{"compound": "ScZr4In5", "space_group": "P4/mmm", "method": "GGA-PBEsol", "mean density of states in a window of roughly ±0.2 eV centred on E_F [states/eV per atom]": 0.763, "G_H [GPa]": 49.04, "Young's modulus (Voigt–Reuss–Hill average) [GPa]": 126.0, "elastic tensor component C11 [GPa]": 154.5, "elastic tensor component C12 [GPa]": 59.18, "elastic tensor component C13 [GPa]": 79.01}
{"compound": "Cs₂Cu₂ZrTe₄", "space_group": "C222", "system": "Hf_Zr, site fraction 1/4", "method": "HSE", "ΔE_sub [eV]": 0.21}
{"compound": "(0 0 1)-oriented RhPt₃In surface", "space_group": "Cmcm", "system": "7.9 Å slab", "method": "r²SCAN", "E_vac − E_F [eV]": 5.07}
{"compound": "Cr2O3", "space_group": "Immm", "method": "sX-LDA", "remark": "not the ground state", "total magnetic moment per atom [μB/atom]": 1.20}
{"compound": "Pb₄CdTeSSe₃", "space_group": "Pm", "method": "HSE", "remark": "doubtful: it includes the strain energy of another functional's geometry", "mixing enthalpy with respect to R3m Pb₄CdS₂Se₃ and R3m Pb₄CdTe₂Se₃ [meV/atom]": 8.963}
{"compound": "Ba₄Ag₃Al", "space_group": "Pmm2", "method": "GGA-PBEsol", "formation energy [eV/atom]": -0.20}
{"compound": "MgLaPtGe₂", "space_group": "I4̄m2", "system": "Au_Pt, site fraction 1/5", "method": "SCAN+rVV10", "mean density of states in a window of roughly ±0.4 eV centred on E_F [states/eV per atom]": 0.229}
{"compound": "PdCuIn₄", "space_group": "I422", "method": "GGA-PBEsol", "mean density of states in a window of roughly ±0.4 eV centred on E_F [states/eV per atom]": 0.380}
{"compound": "Mg₅Ni", "space_group": "P6̄2m", "method": "MN12-L", "mean density of states in a window of roughly ±0.4 eV centred on E_F [states/eV per atom]": 0.435}
{"compound": "MnPt3Cu", "space_group": "Cmcm", "method": "AM05", "remark": "not the ground state; doubtful: it includes the strain energy of another functional's geometry", "formation energy [eV/atom]": -0.19}
{"compound": "(1 1 0)-oriented PbBrI surface", "space_group": "Pnma", "system": "10.0 Å slab", "method": "GGA-PBEsol", "computed bandgap energy [eV]": 2.45}
{"compound": "(1 0 1)-oriented CrPt surface", "space_group": "P4/mmm", "system": "6.5 Å slab", "method": "GGA-PBEsol", "remark": "not the ground state; doubtful", "surface energy γ [J m-2]": 2.20}
{"compound": "PoO2", "space_group": "Fm-3m", "system": "Sb substituting for Po, 1 in 16", "method": "HSE", "computed energy gap between occupied and unoccupied states [eV]": 1.036, "cell spin magnetic moment [Bohr magnetons]": 1, "max. atomic spin moment m_s [Bohr magnetons]": 0.251}
{"compound": "(112̄0)-oriented Ca₂LuSbO₆ surface", "space_group": "R3̄", "system": "11.4 Å slab", "method": "optPBE-vdW", "ionization energy [eV]": 5.95}
{"compound": "WMo₃S₇Se", "space_group": "Cm", "system": "Se_S⁰ (site 7 of 7), 24-site supercell, all Δμ = 0 relative to the elemental phases", "method": "optB88-vdW", "remark": "doubtful: it includes the strain energy of another functional's geometry", "formation enthalpy [eV]": 0.78}
{"compound": "Zr3InN2", "space_group": "P63/mmc", "system": "B substituting for N, 1 in 12", "method": "GGA-PBEsol", "mean density of states in a window of roughly ±0.4 eV centred on E_F [states/eV per atom]": 0.446}